First-principles data

Cs2TiClBr5 (space group #107) / TPSSh / calculated smallest direct gap: 2.499 eV